Simulation summary

We ran optB88-vdW on orthorhombic palladium diselenide (Pbca) and found that its magnetic moment is 0.00 μB per atom.